Calculated properties

Calculations on TaNi2Zn (Fm-3m) with r²SCAN yield an interband ε2 (3 eV) of 17 and an interband ε2 (5 eV) of 11.
With r²SCAN, we obtain for Ti₂Ru₃Ga (P4/mmm) an interband ε2 (0.5 eV) of 14, an interband ε2 (0.75 eV) of 7.5, an interband ε2 (1 eV) of 9.5, an interband ε2 (1.25 eV) of 7.3, an interband ε2 (1.5 eV) of 15 and an interband ε2 (2 eV) of 25.